Task: estimate the r²SCAN + SOC result for AgBiCr4O14 (I4) (remark: The holes are so heavy that they may hop rather than move in bands, which the calculation assumes).
Answer: thermoelectric power of the undoped crystal at 900 K with density-of-states scattering -954 μV K⁻¹